PtCu5 (C2/m) by MACE-MPA-0 (machine-learned potential) -> E_form -0.1 eV per atom
monoclinic MgSnO2 (P21/m) by PBEsol -> minimum first-shell coordination distance d_min of Mg 1.994 Å, longest center-to-vertex distance in the Mg coordination polyhedron 2.020 Å
W3CrO12 (Pmm2) by PET-MAD-S 1.6 (machine-learned potential) (remark: without LO-TO splitting) -> highest phonon wavenumber at q = 0 (without LO–TO splitting) 1024 cm-1
orthorhombic Cs2AgTaS4 (Fddd), under uniaxial strain of +3% in the [100] direction, other dimensions fixed by PET-OMAD-S (machine-learned potential) -> E_strain 4.966 meV per atom, uniaxial stress σ (positive in tension) 1.635 GPa
tetragonal ordered AlP0.25Sb0.25As0.5 (I-4), biaxially strained by +0.8% in the (110) plane by PBEsol (remark: doubtful) -> CBM effective mass 0.28 m_e
tetragonal NbMoRu6 (P4/mmm), biaxially strained by +2% in the (001) plane by r2SCAN -> N(E) within ~0.2 eV of E_F 1.020 states/eV per atom, E_strain 13.98 meV per atom, avg. in-plane stress (+ = tension) 7.430 GPa
CoPtNiAl (Pmmm) by PET-OMat-S (machine-learned potential) -> E_form -0.5 eV per atom
Si5Ge2Sn3 (R3m) by r2SCAN (remark: doubtful) -> N(E) within ~0.2 eV of E_F 0.116 states/eV per atom